Simulation summary

crystal; space group; functional; remark; mixing energy relative to HfSnO4 and HfGeO4 in the I-4m2 structure [meV/atom]
Hf2SnGeO8; C222; AM05; doubtful: it includes the strain energy of another functional's geometry; 5.469